Calculated properties

[r²SCAN+rVV10] TiOS (space group P2_1/m, #11): calculated minimum direct energy gap = 0.91 eV
[hybrid DFT (HSE06)] Ba2Se3 (space group C2/m, #12): calculated minimum direct energy gap = 2.19 eV, calculated band gap in the presence of spin-orbit coupling = 2.05 eV
[hybrid DFT (HSE06)] RuNa3O4 (space group C2/m, #12): calculated minimum direct energy gap = 2.65 eV
[hybrid DFT (HSE06)] Rb5PdPoO2 (space group P4/mmm): calculated minimum direct energy gap = 1.78 eV